Q: What does r²SCAN+U give for ReTiBa₂O₆ in Fm3̄m?
A: The density is 7.73 g/cm³ and the states at Fermi level is 0.059 per eV per atom.

Q: What does r2SCAN give for MnTiN2 in P3m1?
A: The computed least direct gap is 0.91 eV.